Calculated properties

TiPN3 (C2/c); r2SCAN meta-GGA; ΔHf -1.02 eV per atom